Calculated properties

a-Si3N4 surface bearing 4.3 NH2 groups and 4.3 NH groups per nm², TiBr4 adsorbed, lateral cell area: 1.16 nm²
functional: transition-state theory on rev-vdW-DF2//r2SCAN+rVV10
remark: not checked against measurements; includes a surface proton's move; one patch of a glass that a learned potential made; the slab has a lower form
activation energy for molecular desorption from the Arrhenius equation at 250 °C: 1.43 eV
log10(k_des/s⁻¹) for molecular desorption at 150 °C: 0.7
log10(k_des/s⁻¹) for molecular desorption at 250 °C: 4.0
log10(k_des/s⁻¹) for molecular desorption at 350 °C: 6.2
log10(k_des/s⁻¹) for molecular desorption at 450 °C: 7.8

SiH3(NMe2) adsorbed on fluorinated monoclinic ZrO2(-111), with 18.0 F per nm², coverage 0.75 per nm², intact
functional: r2SCAN+rVV10
remark: the surface is metastable, as it has a lower form; a bond of the surface opens
surface deformation energy: 1.02 eV
distortion energy of the adsorbate, E_dist,ads: 0.37 eV
E_int between the deformed adsorbate and surface: -2.19 eV
nonlocal dispersion contribution to the adsorption energy: -0.44 eV

titanium (P6_3/mmc, no. 194), B_i migration, (001) in-plane diffusion, highest-lying saddle configuration, boron neighboured by 6 Ti
functional: r²SCAN
d_min(B-Ti): 2.11 angstrom
B offset from the nearest ideal Ti position: 1.44 angstrom
jump length of B: 2.94 angstrom

amorphous InGaZnO4 (cooled at 270 K/ps), In atom (with a share of the trapped electrons; neighbours O at 2.10, 2.17, 2.20 and 2.34 Å; nearest metal In at 2.80 Å; 3.9 Å from the defect) at interstitial H (charge -1; as a hydroxyl; nearest metals Zn at 2.5 Å, In at 2.7 Å, Ga at 2.9 Å, In at 3.0 Å and In at 3.0 Å)
functional: r²SCAN
remark: a learned potential made the glass; it may ionize in a larger cell; metals trap two of the electrons, and in HSE06 such forms are almost never as stable as charge +1
change in atomic-sphere s occupancy Δns (same atom, with the defect minus without): 0.13

initially bare amorphous Al2O3, after adsorbing 5.4 HCl per nm², 1.11 nm² cell
functional: r2SCAN+rVV10
remark: a rebuilt layer, which a real surface needn't reach; from a provisional projection; one patch of a glass that a learned potential made
mean Al–O back-bond ICOHP on the unmodified surface (bonds that stay intact, surface Al later lifted and bonded to 2 added Cl): -6.82 eV
mean post-modification ICOHP of the unbroken back bonds to oxygen for a lifted surface aluminum atom bonded to 2 of the added chlorine atoms: -5.17 eV

the gas-phase dissociative ionization e⁻ + CoF2(OH) → CoF(OH) + F⁺ + 2 e⁻
functional: B2GP-PLYP-D3(BJ)//ωB97X-D3(BJ)
remark: not checked against measurements; an electronic state is unsure
thermochemical threshold at 0 K: 20.37 eV

the aqueous cleavage of the Sn-O bond of Sn(OH)3-OSi(OH)3 (a cluster model of a silicate of Sn) by acid hydrolysis with H3O⁺, 3 further explicit waters, etchant at 1 mol/L, hydrolysis
functional: ωB97M-V/C-PCM//B3LYP-D4
remark: this method missed its lab check; the change with temperature is unreliable; the metal has fewer neighbors than in many solids, so may react far more easily than its film; the metal may hold too few waters; ωB97M-V's barriers on metals are below measured ones; forms with a further bridge, which can be much lower, were left out
log10 of the per-bond transition state theory rate in s⁻¹ at 80 °C in 1 M etchant: 4.2
log10 of the per-bond transition state theory rate in s⁻¹ at 160 °C in 1 M etchant: 5.8

polar orthorhombic (Pca21) ZrO2 with Ce on 12.5% of the cation sites, with the dopants clustered on neighbouring sites, stress-free, Zr28Ce4O64 cell
functional: r2SCAN+rVV10
crystal volume per cation-sublattice site: 34.87 Å3
⟨δ_polar⟩ of the anions from fluorite sites: 0.262 angstrom